First-principles data

- gas-phase ion-pair formation e⁻ + SnMeCl → SnCl⁺ + CH3⁻ + e⁻: PBE0-D3(BJ)//ωB97X-D3(BJ) (remark: not checked against measurements) minimum energy thermochemically required for the reaction at 0 K 9.58 eV
- N dangling bond (backed by two Si and one Al) near the interface of Si3N4 on the polar faces of Al0.25Ga0.75N, 1.2 Å into the amorphous Si3N4 from interface 1, the metal face, (0001), of Al0.25Ga0.75N against Si3N4, total charge 0, reaction: N-H + H′2 → N-H′ + HH′: r2SCAN+rVV10 (remark: one path at one site in one model; an end point may not be fully relaxed; not checked against measurements) reactant-state energy measured from the neutral passivated site and a gas-phase H2 molecule at infinite separation 1.11 eV
- the gas-phase dissociative electron attachment e⁻ + Nb(NtBu) → Nb⁻ + NtBu: CCSD(T)//ωB97X-D3(BJ) (remark: not checked against measurements; some of this molecule's thresholds have a large triples correction; an atom's spin-orbit lowering may be too small) minimum energy thermochemically required for the reaction at 0 K 4.68 eV
- bare Ru(0001), N,N-dimethylaniline adsorbed, 1.01 nm² cell: RPBE//r2SCAN+rVV10 (remark: not checked against measurements) energy change on adsorption of the intact molecule (negative if bound) -0.53 eV